Calculated properties

vdW-DF3-opt1 gives tetragonal LaAg2AlIn (#123) a density of states within about 0.4 eV of the Fermi level of 0.628 states/eV per atom.
r2SCAN+SOC predicts that a (1 0 0)-oriented surface of tetragonal LaPdGeP (#129) (12.5 Å thick) (remark: doubtful: it includes the strain energy of another functional's geometry) has a surface energy of 1.21 J/m².
r2SCAN+SOC gives a neutral Mo-site vacancy (VMo) (3-fold site) in trigonal Nb2MoAlC2 (#156) (48 atoms per supercell) a density of states within about 0.4 eV of the Fermi level of 0.390 states/eV per atom.
r2SCAN+rVV10 predicts that the (010) surface of CoNi2Te2 (Ibam) (10.4 Å film) has a surface energy of 0.59 J/m².
SevenNet-l3i5 (machine-learned potential) gives hexagonal ZrNiSi (#186) (remark: doubtful: it relaxed to a cell whose proportions differ from the given one's by over 8%) a volume of 15.5 Å³ per atom.
GGA-PBEsol gives a neutral Si-site vacancy (VSi) (site 3 of 3) in tetragonal La2TiIr3Si4 (#115) (30 atoms per supercell) a density of states within about 0.4 eV of the Fermi level of 0.711 states/eV per atom.
LDA predicts that triclinic Sn3Se2S2 (#2) has a calculated band gap of 0.00 eV.
HSE06+D3 predicts that ScSbSeTe2 (C2/m) has a mean electron mass of 0.50 electron masses.
HSE gives Zn at the Ag position (ZnAg) (site 3 of 4) in triclinic ordered AgTe0.5S0.5 (#1) (substituted fraction x = 1/16) (remark: doubtful: it includes the strain energy of another functional's geometry) a substitution energy of -0.08 eV.
HSE gives YbNi4Au (F-43m) a density of states within about 0.4 eV of the Fermi level of 0.584 states/eV per atom, a spin polarisation near the Fermi level of -69.87 % and a largest spin moment on one atom of 0.693 μB.
HISS predicts that a (1 0 0)-oriented surface of tetragonal YCuBC (#129) (7.1 Å thick) has a density of states within about 0.2 eV of the Fermi level of 0.279 states/eV per atom.
WC predicts that a neutral Ti-site vacancy (VTi) in rhombohedral Hf2Ti3Rh (#166) (24 atoms per supercell) has a density of states within about 0.4 eV of the Fermi level of 1.237 states/eV per atom.
r2SCAN+rVV10 gives hexagonal Nb2Co3Sn (#194) a volume of 14.0 Å³ per atom.
LDA predicts that a (0 0 1)-oriented surface of tetragonal TiGaAl (#141) (6.0 Å thick) has a density of states within about 0.2 eV of the Fermi level of 0.457 states/eV per atom.
PET-OMat-S (machine-learned potential) predicts that a neutral Sn vacancy in Cu2ZnSnS4 (I-4) (32-atom cell, from the pure elements) has a defect formation energy of 3.13 eV.
N12 predicts that orthorhombic Hf2IrPd (#63) has a density of states within about 0.2 eV of the Fermi level of 0.694 states/eV per atom.
r2SCAN+rVV10 gives the (0001) surface of Fe3Ni (R-3m) (4.0 Å film) a surface energy of 2.94 J/m².
PET-OMAD-S (machine-learned potential) gives Sr4RhAg (C2/c) a volume of 33.8 Å³ per atom.
r²SCAN gives tetragonal TiCr5Si2 (#115) (remark: doubtful) an energy of mixing from Ti3Si and Cr3Si in the Pm-3n structure of -1.058 meV/atom.
GGA-PBEsol predicts that tetragonal AgSO4 (silver(II) sulphate) (#82) has an energy of formation of -0.95 eV per atom.
TM gives a neutral Al-site vacancy (VAl) (next to 4 Al, 4 Cu and 4 Pt) in tetragonal Pt3Cu2Al3 (#99) (32 atoms per supercell) a density of states within about 0.4 eV of the Fermi level of 0.394 states/eV per atom.
LDA predicts that rhombohedral Ca2PdAl3 (#166) has a density of states within about 0.4 eV of the Fermi level of 0.493 states/eV per atom.
GGA-PBEsol gives trigonal In3Cu2Co2Sb3 (#156) (remark: without LO-TO splitting) a top optical phonon of 231 cm⁻¹.
GGA-PBEsol gives orthorhombic ordered Mg0.25Hg0.75Se0.25Te0.75 (#25) a bulk modulus of 42 GPa.
r2SCAN+SOC predicts that a (10-10)-oriented surface of hexagonal ScCuIn (#189) (19.0 Å thick) has a work function of 3.77 eV.
HSE03 predicts that a neutral Ti-site vacancy (VTi) (site 1 of 2) in trigonal BaSr2Ti3O9 (#164) (30 atoms per supercell) has a calculated widest gap near the Fermi level of 1.006 eV, a calculated gap between filled and empty levels of 0.927 eV, a net spin moment of the cell of 4 μB and a largest spin moment on one atom of 0.579 μB.
rev-vdW-DF2 gives a freestanding sheet of tetragonal ordered CuS0.5Te0.5 (#99) (2 layers thick) a calculated band gap of 0.00 eV.
r²SCAN predicts that RbCdInI4Br2 (C2) has a density of 4.250 g/cm³, a mean distance to the nearest neighbour of 2.901 Å, a lattice constant a of 7.284 Å, a lattice constant b of 13.14 Å, a lattice constant c of 8.025 Å and a β of the conventional cell of 94.31 °.
GGA-PBEsol gives a (10-10)-oriented surface of rhombohedral BaLaTe2 (#166) (6.7 Å thick) a calculated band gap of 0.00 eV.
PET-OMat-S (machine-learned potential) gives a (1 0 0)-oriented surface of tetragonal ordered Mg0.2Cd0.4Hg0.4S (#119) (8.3 Å thick) a surface energy of 0.30 J/m².
vdW-DF predicts that a sheet of InSb3S2Te4 (P1) (2 layers) has a mean electron mass of 0.39 electron masses.
r²SCAN predicts that Ca at the Na position (CaNa) in cubic ordered K0.5Na0.5TaO3 (#225) (substituted fraction x = 1/4) (remark: doubtful) has a substitution energy of -1.76 eV.